First-principles data

MACE-MPA-0 (machine-learned potential) gives TaSiC2 (P3m1) a G_H of 53.82 GPa, a Hill-averaged Young's modulus of 146.0 GPa, a C11 of 256.1 GPa, a C12 of 102.8 GPa, a C13 of 142.4 GPa and a C33 of 238.3 GPa.
MACE-MPA-0 (machine-learned potential) gives TiRhAl2 (P4/mmm) a G_H of 54.97 GPa, a Hill-averaged Young's modulus of 147.6 GPa, a C11 of 200.2 GPa, a C12 of 119.1 GPa, a C13 of 145.6 GPa and a C33 of 189.2 GPa.